Compound, Space group, Case, lab value, Theory, Calculated E_g [eV]
ordered W0.5Mo0.5SeTe, No. 187, "+2.25% [1-100] uniaxial strain, lateral dimensions fixed", -, LAK, 0.52
NaSi2N3, No. 36, uniaxially strained by -1.6% along [010], -, GLLB-SC, 7.02
BSCCO-2212 (Bi2Sr2CaCu2O8), No. 139, -, -, LDA (VWN), 0.00
ordered GaSb0.75As0.25, No. 156, -, "GaSb0.75As0.25 (alloy, F-43m): band gap 0.68 eV (polycrystal, 300 K, optical)", HSE06 hybrid DFT, 0.00